DFT results

1. SiO2 on Si(110) (model 2), Si atom (bonded to 2 O at 1.64 Å and 2 Si at 2.34 Å; 1.5 Å into the Si from the interface) in a stack: HSE (remark: one small model of the interface) ground-state intrinsic atomic orbital charge q_IAO of Si 1.06 e